[r2SCAN+rVV10] vacuum-separated HfO2 (-111) slab containing 6 cation layers and constructed from the monoclinic structure (space group P21/c), bare, doped with 1 N for O and 1 F for O per 44 Å² cell, dopants in the second cation layer (remark: not checked against measurements; the k-mesh can miss a band edge): ionisation energy (face near the dopants) = 6.94 eV, ionisation energy (far face) = 6.85 eV, electron affinity (face near the dopants) = 2.74 eV, electron affinity (far face) = 2.66 eV, computed band gap (counting any surface states) = 4.19 eV
[HSE06 on r2SCAN+rVV10 geometries] freestanding (112)-oriented tetragonal ZrO2 (P42/nmc) thin film with a thickness of 8 cation layers, indices referred to a 3.6 × 3.6 × 5.2 Å cell, in-plane lattice parameters optimized, as-cut areas used, clean surfaces (remark: not checked against measurements; the film left that phase as it relaxed, and what it became depends on the search; the k-mesh can miss a band edge): ionisation energy (mean of both faces) = 7.64 eV, electron affinity (mean of both faces) = 2.54 eV, computed band gap (counting any surface states) = 5.10 eV